Relaxed structures from a DFT study of a vacancy of Ti next to interstitial H in TiO2 (P42/mnm)

They can include metastable forms, forms that only their symmetry keeps from distorting, and reference structures, such as a clean host or a free molecule. Many lattices were held, and may come from another functional. Learned potentials proposed many of the starting structures, and made any amorphous part.

A supercell with the defect (1 H, 52 O and 25 Ti atoms, charge -3), relaxed in PBEsol:
78
Lattice="-9.1924 0 -2.9532 0 -4.5962 8.8595 -4.5962 9.1924 0" pbc="T T T"
Ti -6.823 2.352 -1.576
O -5.483 0.902 -1.472
O -8.299 3.694 -1.464
O -10.095 5.506 -1.461
O -12.908 8.293 -1.466
Ti -11.414 6.87 -1.413
Ti -9.116 0.031 -0.006
Ti -4.621 -0.017 0.008
O -7.792 1.39 0.015
O -3.185 1.412 -0.012
O -10.594 3.201 -0.007
O -5.987 3.212 -0.003
Ti -9.214 4.544 0.016
Ti -4.64 4.673 0
O -12.399 5.992 -0.012
O -7.8 5.986 0.003
O -3.189 6.007 0.01
O -10.583 7.812 -0.012
O -6.006 7.775 0.002
Ti -4.697 9.12 0.026
O -3.656 -0.878 1.449
O -5.458 0.939 1.444
Ti -6.895 2.325 1.441
O -8.306 -0.905 1.471
O -10.108 0.902 1.464
O -0.911 0.889 1.484
Ti -2.343 2.282 1.5
O -8.285 3.689 1.461
O -3.697 3.698 1.478
O -10.095 5.488 1.467
O -5.498 5.496 1.472
Ti -6.949 6.869 1.502
Ti -11.513 6.884 1.642
O -5.928 -1.328 2.791
O -7.774 1.387 2.935
O -3.182 1.409 2.944
O -10.602 3.207 2.945
O -5.998 3.192 2.943
O -12.455 5.927 2.858
O -7.805 6.003 2.945
O -1.408 -1.411 2.954
Ti -4.662 -0.059 2.966
Ti -9.114 0.01 3.006
Ti -9.269 4.628 2.997
Ti -4.508 4.596 2.976
Ti -2.204 -2.292 4.429
O -3.698 -0.896 4.436
O -8.359 -0.841 4.429
O -10.105 0.929 4.43
O -5.484 0.894 4.43
Ti -6.855 2.371 4.419
O -12.902 3.694 4.441
O -8.274 3.673 4.426
O -3.72 3.667 4.408
O -10.028 5.437 4.434
O -5.531 5.47 4.41
Ti -2.285 2.218 4.463
Ti -11.481 2.295 4.484
H -7.567 -2.978 5.016
O -7.832 -3.239 5.93
O -3.196 -3.184 5.918
O -10.582 -1.404 5.916
O -1.39 -1.407 5.896
Ti -9.156 -0.07 5.867
Ti -4.607 -0.033 5.882
O -7.788 1.386 5.908
O -3.188 1.416 5.922
O -10.597 3.208 5.919
O -6.011 3.175 5.901
Ti -9.2 4.668 5.865
Ti -4.543 4.635 5.951
O -5.926 -1.321 6.078
O -0.904 -3.708 7.386
Ti -2.33 -2.255 7.397
O -3.647 -0.865 7.403
O -5.47 0.937 7.408
Ti -6.973 2.29 7.353
O -8.276 3.691 7.393

A supercell with the defect (1 H, 52 O and 25 Ti atoms, charge -3), relaxed in RPBE:
78
Lattice="-9.1924 0 -2.9532 0 -4.5962 8.8595 -4.5962 9.1924 0" pbc="T T T"
Ti -6.82 2.355 -1.6
O -5.493 0.907 -1.47
O -8.291 3.687 -1.463
O -10.093 5.507 -1.464
O -12.897 8.291 -1.469
Ti -11.413 6.872 -1.404
Ti -9.12 0.041 -0.006
Ti -4.622 -0.021 0.013
O -7.792 1.39 0.006
O -3.191 1.407 -0.011
O -10.593 3.203 -0.004
O -5.983 3.215 -0.013
Ti -9.223 4.543 0.013
Ti -4.629 4.675 -0.008
O -12.399 5.991 -0.003
O -7.804 5.981 0.002
O -3.188 6.002 0.015
O -10.582 7.813 0.002
O -6.005 7.776 0.002
Ti -4.688 9.111 0.026
Ti -6.897 2.338 1.428
O -8.298 -0.912 1.471
O -3.659 -0.882 1.455
O -10.104 0.901 1.468
O -5.465 0.939 1.452
O -0.909 0.893 1.483
Ti -2.35 2.282 1.498
O -8.284 3.69 1.466
O -3.693 3.694 1.475
O -10.101 5.496 1.466
O -5.502 5.498 1.475
Ti -6.95 6.857 1.495
Ti -11.512 6.884 1.67
O -5.938 -1.339 2.844
O -1.4 -1.406 2.949
O -7.773 1.389 2.936
O -3.186 1.402 2.946
O -10.599 3.209 2.948
O -5.994 3.202 2.939
O -12.449 5.933 2.898
Ti -4.672 -0.06 2.967
Ti -9.094 0.001 3.008
Ti -9.274 4.639 3.003
Ti -4.51 4.603 2.977
O -7.807 6.003 2.951
Ti -2.203 -2.274 4.425
O -8.329 -0.86 4.429
O -3.685 -0.894 4.436
O -10.098 0.922 4.431
O -5.485 0.907 4.432
Ti -6.853 2.376 4.412
O -12.9 3.682 4.441
O -8.28 3.68 4.426
O -3.715 3.664 4.414
O -10.049 5.462 4.433
O -5.529 5.475 4.415
Ti -2.292 2.21 4.466
Ti -11.467 2.294 4.485
H -7.574 -2.975 4.996
O -7.831 -3.236 5.902
O -3.2 -3.183 5.916
O -10.578 -1.405 5.917
O -1.381 -1.403 5.902
Ti -9.145 -0.081 5.862
Ti -4.612 -0.039 5.884
O -7.792 1.384 5.902
O -3.189 1.408 5.926
O -10.591 3.212 5.922
O -6.01 3.183 5.903
Ti -4.54 4.634 5.948
Ti -9.21 4.683 5.861
O -5.936 -1.334 6.026
Ti -6.98 2.295 7.345
O -0.914 -3.709 7.387
Ti -2.318 -2.268 7.395
O -3.651 -0.871 7.402
O -5.476 0.937 7.401
O -8.28 3.693 7.391

A supercell with the defect (1 H, 52 O and 25 Ti atoms, charge -3), relaxed in r2SCAN:
78
Lattice="-9.1924 0 -2.9532 0 -4.5962 8.8595 -4.5962 9.1924 0" pbc="T T T"
Ti -6.817 2.361 -1.579
O -5.483 0.904 -1.474
O -8.297 3.695 -1.467
O -10.097 5.506 -1.459
O -12.907 8.294 -1.466
Ti -11.423 6.87 -1.411
Ti -9.124 0.041 -0.007
Ti -4.617 -0.024 0.004
O -7.791 1.389 0.011
O -3.187 1.411 -0.01
O -10.592 3.202 -0.006
O -5.987 3.211 -0.005
Ti -9.21 4.552 0.013
Ti -4.62 4.666 -0.008
O -12.4 5.991 -0.009
O -7.799 5.986 0.003
O -3.191 6.007 0.011
O -10.585 7.812 -0.01
O -6.005 7.777 0.003
Ti -4.685 9.115 0.02
O -3.659 -0.88 1.45
O -5.461 0.936 1.446
Ti -6.895 2.324 1.439
O -8.304 -0.903 1.473
O -10.106 0.905 1.464
O -0.91 0.889 1.483
Ti -2.339 2.287 1.497
O -8.285 3.687 1.459
O -3.696 3.698 1.478
O -10.094 5.489 1.469
O -5.498 5.495 1.471
Ti -6.94 6.868 1.497
Ti -11.509 6.887 1.65
O -5.931 -1.331 2.807
O -7.776 1.389 2.936
O -3.182 1.41 2.944
O -10.601 3.207 2.948
O -5.999 3.192 2.941
O -12.457 5.928 2.86
O -7.804 6.003 2.944
O -1.406 -1.412 2.955
Ti -4.668 -0.057 2.961
Ti -9.111 -0.001 3.001
Ti -9.264 4.63 2.994
Ti -4.523 4.604 2.971
Ti -2.219 -2.285 4.427
O -3.694 -0.893 4.434
O -8.358 -0.84 4.43
O -10.107 0.928 4.431
O -5.484 0.897 4.43
Ti -6.862 2.367 4.416
O -12.903 3.693 4.44
O -8.273 3.674 4.425
O -3.722 3.669 4.408
O -10.029 5.436 4.433
O -5.532 5.472 4.411
Ti -2.29 2.221 4.455
Ti -11.473 2.293 4.473
H -7.566 -2.968 5.034
O -7.832 -3.236 5.931
O -3.197 -3.185 5.918
O -10.583 -1.404 5.916
O -1.391 -1.407 5.897
Ti -9.159 -0.068 5.866
Ti -4.612 -0.034 5.881
O -7.789 1.387 5.909
O -3.187 1.415 5.92
O -10.595 3.206 5.92
O -6.012 3.176 5.902
Ti -4.539 4.636 5.939
Ti -9.213 4.663 5.863
O -5.926 -1.326 6.06
Ti -6.965 2.292 7.348
O -0.907 -3.708 7.387
Ti -2.322 -2.274 7.393
O -3.649 -0.868 7.403
O -5.47 0.935 7.406
O -8.277 3.69 7.395
